DFT results

compound  space group  case  theory  Voronoi spin population of the atom [electrons]
monoclinic ZrO2  P21/c  F on O's site next to Y on Zr's site, charge -1, spin 1/2, on the O site with 3 Zr at a mean 2.09 Å, about C1 symmetry, nucleus: Y with 6 O at 2.16 to 2.34 Å and 1 F at 2.24 Å, part of the defect, 4.24 Å from the atom with the most spin  DD-PBE0 on HSE06 geometries  0.000